We ran r2SCAN molecular dynamics on one impact of a neutral 25 eV Ar atom on reconstructed OH-terminated a-SiO₂ surface (incident along the normal, on a line that passes 1.06 Å from O 2.2 Å below the top and 1.50 Å from Si 2.4 Å below the top, slab at 0 K) (remark: not checked against measurements; one trajectory, not a mean; a learned potential made the glass) and found that its exit angle of the reflected Ar (from the normal) is 46 degrees and its scattering angle of the reflected Ar (from its incident direction) is 134 degrees.